formula  case  functional  remark  result
vacancy-compensated Al-doped Pca2₁ Hf₀.₂₅Zr₀.₇₅O₂, Al on 12.5% of cation sites and vacancies on 3.12% of O sites  stress-free, one quasi-random Zr21Hf7Al4O62 cell  HSE06 on r2SCAN+rVV10 geometries  not checked against measurements; a more distorted form of the stress-free polar phase is lower  computed Eg (counting any defect levels) 5.27 eV
B3-type AlN with cation-site occupancies of 12.5% Be and 12.5% Hf  stress-free, one quasi-random Al36Be6Hf6N48 cell  r2SCAN  the same calculation in HSE06 missed its lab check  computed Eg (counting any defect levels) 2.97 eV
B1 MgO in which 1 Mg atoms are replaced by Li and 1 O atoms by F, in 16 formula units  lowest arrangement found, stress-free, space group I4mm  HSE06 on r2SCAN+rVV10 geometries  not checked against measurements  computed Eg 6.55 eV
HfO₂ in the antipolar Pbca structure, dual-substituted on the cation sublattice with 6.25% Si and 6.25% Sn  stress-free, one quasi-random Hf28Si2Sn2O64 cell  HSE06 on r2SCAN+rVV10 geometries  not checked against measurements  computed Eg (counting any defect levels) 5.40 eV
vacancy-compensated Tm-doped Pca2₁ HfO₂, Tm on 6.25% of cation sites and vacancies on 1.56% of O sites  stress-free, one quasi-random Hf30Tm2O63 cell  PBEsol  not checked against measurements; 4f levels left out  computed Eg (counting any defect levels) 3.42 eV
Zn-Sn co-doped h-BN-like AlN (8.33% Zn, 8.33% Sn of cation sites), constrained to be planar  stress-free, one quasi-random Al40Zn4Sn4N48 cell  HSE06 on r2SCAN+rVV10 geometries  this method missed its lab check  computed Eg (counting any defect levels) 3.33 eV
wurtzite GaN with Be on 12.5% of the cation sites and Si on 12.5% of the cation sites  stress-free, one quasi-random Ga36Be6Si6N48 cell, uniform polarization reversal through the layered hexagonal structure  HSE06 on r2SCAN+rVV10 geometries  -  computed Eg (at the transition state) 2.74 eV
zb-Zn₀.₆₇Mg₀.₃₃O:Sr with Sr on 4.17% of cation sites  stress-free, one quasi-random Zn30Mg16Sr2O48 cell  PBEsol  the same calculation in HSE06 missed its lab check  computed Eg (counting any defect levels) 1.46 eV